Computed values

HSE run on Be2Sn2P3As (C2), -2.4% biaxial strain in the (001) plane finished: calculated direct gap Eg,dir = 1.507 eV
rVV10 run on Bi4Sb2S3 (P-3m1) (remark: without LO-TO splitting) finished: highest optical phonon frequency at Γ = 207 cm⁻¹
HSE run on K2PbSTe (P21/m) finished: calculated energy band gap = 1.7 eV
PET-OMat-S (machine-learned potential) run on Ni2CuSn (I-4m2) finished: frequency of the lowest Γ-point optical mode (negative values denote imaginary frequencies) = 115.2 cm⁻¹
PET-OMAD-S (machine-learned potential) run on SrGa3Al (I4mm) finished: volume = 21 Å^3/atom
TM run on HfTaB4 (P6/mmm) finished: volume = 9 Å^3/atom
rMS-RPBEl run on BeO2 (Pa-3), (001) in-plane biaxial strain of -1% finished: strain energy per atom = 1.720 meV atom⁻¹, mean in-plane stress (negative in compression) = -3.623 GPa
PET-MAD-S 1.6 (machine-learned potential) run on BeS (P4_2/mnm), (001) in-plane biaxial strain of +3% finished: Tr(κL)/3 at room temperature = 56.35 W m-1 K-1, phonon thermal conductivity perpendicular to the c-axis at room temperature = 43.71 W m-1 K-1, c-axis lattice thermal conductivity at room temperature = 81.62 W m-1 K-1, κl,avg (300 K, no isotope scattering) = 58.59 W m-1 K-1
r²SCAN+rVV10 run on W2TiMoTe8 (P3m1) finished: electronic density of states near the Fermi level (within about 0.4 eV) = 0.234 states/eV per atom
WC run on Ca3SnF2 (Cmcm), +0.8% biaxial strain in the (001) plane finished: strain energy per atom = 0.694 meV atom⁻¹, mean in-plane stress (negative in compression) = 0.600 GPa
r²SCAN run on Mg2GeO4 (I-42d) (remark: doubtful) finished: harmonic average of the effective mass of holes over crystal directions = 3.309 m_0
HSE run on InO (I4/mmm) finished: calculated energy band gap = 1.7 eV